Calculated properties

When the aqueous [Zn(C4H4O6)(OH)(H2O)3]⁻ ion (distorted trigonal bipyramidal, singlet, ligand bound by 1 carboxyl O, protonated at alcohol O ×2; ligand, in any protonation state: L-tartrate) is calculated with B3LYP-D4/C-PCM with no outer waters, the Zn–O(carboxyl) bond length is 2.029 Å, the Zn–OH bond length is 1.908 Å, the shortest Zn–O(water) distance is 2.100 Å and the maximum Zn–O(water) bond length is 2.225 Å.